Computed values

LAK on r2SCAN geometries run on amorphous indium gallium zinc oxide with an atomic ratio of In:Ga:Zn = 2:1:1, O atom (bonded to 2 In and 1 Zn; 3.93 Å from the defect) at interstitial H (charge -1; as a hydroxyl; nearest metals In at 2.6 Å, In at 2.6 Å, Ga at 2.6 Å, In at 3.0 Å and In at 3.1 Å) (remark: such values missed their lab check; a learned potential made the glass; it may ionize in a larger cell; metals trap two of the electrons, and in HSE06 such forms are almost never as stable as charge +1; includes a lasting rearrangement of the glass) finished: ¹⁷O quadrupole coupling C_Q (eQV_zz/h) = 3.48 MHz
r²SCAN run on amorphous InGaZnO4 with a low mass density of 5.24 g cm⁻³, O atom (bonded to 1 In and 2 Zn; 3.20 Å from the defect) at an O vacancy holding one H (charge -1; as H on metal; the missing O was bonded to 2 In and 2 Zn; nearest metals Zn at 2.1 Å, In at 2.2 Å, In at 2.3 Å, Zn at 2.3 Å and Ga at 3.4 Å) (remark: such values missed their lab check; a learned potential made the glass; it may ionize in a larger cell; metals trap two of the electrons, and in HSE06 such forms are almost never as stable as charge +1) finished: ¹⁷O quadrupole coupling C_Q (eQV_zz/h) = 4.47 MHz, asymmetry ηQ of the quadrupole coupling tensor = 0.34
HSE06 on r2SCAN geometries run on amorphous indium gallium zinc oxide with an atomic ratio of In:Ga:Zn = 2:2:1, O atom (bonded to 3 In; 2.97 Å from the defect) at interstitial H (charge -1; as a hydroxyl; nearest metals In at 2.6 Å, In at 2.6 Å, In at 2.7 Å, Ga at 2.8 Å and In at 2.8 Å) (remark: such values missed their lab check; a learned potential made the glass; it may ionize in a larger cell; metals trap two of the electrons, and in HSE06 such forms are almost never as stable as charge +1) finished: ¹⁷O quadrupole coupling C_Q (eQV_zz/h) = 4.48 MHz
HSE06 on r2SCAN geometries run on amorphous indium gallium zinc oxide with an atomic ratio of In:Ga:Zn = 10:1:1, O atom (bonded to 4 In; 3.07 Å from the defect) at interstitial H (charge -1; as H on metal; nearest metals In at 1.9 Å, In at 2.2 Å, In at 2.5 Å, In at 3.4 Å and In at 3.6 Å) (remark: such values missed their lab check; a learned potential made the glass; usually not the lowest form at this charge; includes a lasting rearrangement of the glass; the sign means little, as η is near 1) finished: ¹⁷O quadrupole coupling C_Q (eQV_zz/h) = -2.24 MHz
r²SCAN run on amorphous indium gallium zinc oxide with an atomic ratio of In:Ga:Zn = 5:1:3, O atom (bonded to 3 In and 1 Zn at 2.00 to 2.18 Å), sample 2, generated by quenching, no defect introduced (remark: such values missed their lab check; a learned potential made the glass) finished: ¹⁷O quadrupole coupling C_Q (eQV_zz/h) = 2.20 MHz, asymmetry ηQ of the quadrupole coupling tensor = 0.50
HSE06 on r2SCAN geometries run on amorphous In-Zn mixed oxide with a molar In-to-Zn ratio of 2:1, O atom (bonded to 4 In; 3.73 Å from the defect) at interstitial H (charge +1; as a hydroxyl; nearest metals In at 2.4 Å, In at 2.7 Å, In at 2.8 Å, In at 2.9 Å and In at 3.3 Å) (remark: such values missed their lab check; a learned potential made the glass) finished: ¹⁷O quadrupole coupling C_Q (eQV_zz/h) = -2.63 MHz
r²SCAN run on a-In2O3, O atom (bonded to 4 In; 3.38 Å from the defect) at an O vacancy holding two H (charge +2; as one H on metal and a hydroxyl; the missing O was bonded to 4 In; nearest metals In at 2.0 Å, In at 2.3 Å, In at 2.4 Å, In at 3.0 Å and In at 3.7 Å) (remark: such values missed their lab check; a learned potential made the glass) finished: ¹⁷O quadrupole coupling C_Q (eQV_zz/h) = 2.17 MHz, asymmetry ηQ of the quadrupole coupling tensor = 0.54
r²SCAN run on amorphous indium gallium zinc oxide with an atomic ratio of In:Ga:Zn = 3:1:2, O atom (bonded to 3 In; to 3 In and 1 Zn without the defect; 2.51 Å from the defect) at an O vacancy (charge 0; the missing O was bonded to 2 In and 1 Ga; nearest metals Ga at 1.5 Å, In at 1.8 Å, In at 2.5 Å, Ga at 3.4 Å and Zn at 3.5 Å) (remark: such values missed their lab check; a learned potential made the glass) finished: ¹⁷O quadrupole coupling C_Q (eQV_zz/h) = 3.43 MHz, asymmetry ηQ of the quadrupole coupling tensor = 0.86
LAK on r2SCAN geometries run on amorphous In-Ga oxide (In:Ga = 2:1), O atom (bonded to 2 In and 1 Ga; 3.59 Å from the defect) at interstitial H (charge -1; as H on metal; nearest metals In at 1.9 Å, In at 1.9 Å, Ga at 2.5 Å, Ga at 2.6 Å and In at 3.2 Å) (remark: such values missed their lab check; a learned potential made the glass; usually not the lowest form at this charge; includes a lasting rearrangement of the glass) finished: ¹⁷O quadrupole coupling C_Q (eQV_zz/h) = 4.06 MHz
LAK on r2SCAN geometries run on amorphous In-Ga-Zn oxide (In:Ga:Zn = 1:3:2), O atom (bonded to 1 In and 2 Ga; 3.38 Å from the defect) at interstitial H (charge +1; as a hydroxyl; nearest metals Zn at 2.4 Å, In at 2.5 Å, In at 2.8 Å, Ga at 2.9 Å and Zn at 2.9 Å) (remark: such values missed their lab check; a learned potential made the glass) finished: ¹⁷O quadrupole coupling C_Q (eQV_zz/h) = -2.74 MHz
HSE06 on r2SCAN geometries run on amorphous indium gallium zinc oxide with an atomic ratio of In:Ga:Zn = 1:1:2, O atom (bonded to 2 In and 1 Ga; 3.30 Å from the defect) at an O vacancy holding one H (charge +1; as H on metal; the missing O was bonded to 1 In and 3 Zn; nearest metals Zn at 1.8 Å, In at 2.1 Å, Zn at 2.3 Å, Zn at 2.5 Å and Zn at 3.6 Å) (remark: such values missed their lab check; a learned potential made the glass) finished: ¹⁷O quadrupole coupling C_Q (eQV_zz/h) = 6.30 MHz
LAK on r2SCAN geometries run on amorphous In-Ga mixed oxide with a molar In-to-Ga ratio of 1:1, O atom (bonded to 3 In and 1 Ga; 3.00 Å from the defect) at an O vacancy (charge 0; the missing O was bonded to 1 In and 2 Ga; nearest metals Ga at 1.6 Å, In at 1.6 Å, Ga at 2.7 Å, Ga at 3.0 Å and In at 3.2 Å) (remark: such values missed their lab check; a learned potential made the glass) finished: ¹⁷O quadrupole coupling C_Q (eQV_zz/h) = -2.47 MHz